With DFT-HSE06, we obtain for CrPtTe4 (space group P2/m) a largest spin moment on one atom of 3.242 μB.

With DFT-PBE, we obtain for LiAlO2 (space group P41212) (+0.8% biaxial strain in the (001) plane) a hole mass (harmonic mean over directions) of 2.551 m_e, an energy relative to the unstrained cell of 0.615 meV/atom and a mean in-plane stress, positive in tension of 1.108 GPa.

With DFT-r2SCAN, we obtain for ordered AlP₀.₂₅As₀.₇₅ (space group Pmm2) (biaxial ε∥ = -0.8%, (001) plane) a mean electron effective mass of 0.30 electron masses.

Calculations on PdCaBr₆ (space group R-3) with PET-MAD-S 1.6 (machine-learned potential) yield a shear modulus (Hill average) of 12.32 GPa, a Young's modulus (Hill average) of 32.14 GPa, an elastic constant C11 of 42.61 GPa, an elastic constant C12 of 15.10 GPa, an elastic constant C13 of 21.39 GPa and an elastic constant C33 of 47.83 GPa.

With SCAN, we obtain for PdPtCo₂Si₄ (space group Pm) (remark: doubtful: it includes the strain energy of another functional's geometry) a formation energy of -0.6 eV per atom.

Calculations on ZrCe (space group R-3m) with DFT-PBE yield a density of states within about 0.2 eV of the Fermi level of 2.305 states/eV per atom and a mean Fermi velocity of 2.757 10⁵ m/s.

With DFT-PBE, we obtain for a nanosheet of InSbTe₃ (in-plane εxx = εyy = -1.5%) (remark: doubtful) an ionization potential of 4.7 eV.

With DFT (LDA), we obtain for GaAlAsSb (space group P3m1) (-2% biaxial strain in the (0001) plane) a strain normal to the (0001) plane of 0.905 %.

With GFN1-xTB (tight binding), we obtain for In5B2N7 (space group R3m) (remark: without LO-TO splitting) a highest zone-center phonon frequency of 1053 cm⁻¹.

Calculations on ZnNi₃ (space group Pm-3m) (at the lattice parameters of Ni₃Si) with optB88-vdW yield a net magnetic moment of 0.3 μB per atom.

With MACE-MPA-0 (machine-learned potential), we obtain for ordered Sn₀.₅Ge₀.₂₅Si₀.₂₅O₂ (space group Cmm2) (remark: without LO-TO splitting) a highest zone-center phonon frequency of 800 cm⁻¹.

With DFT (LDA), we obtain for a nanosheet of MoS₂ (remark: doubtful) a hole mass (harmonic mean over directions) of 0.570 m_e.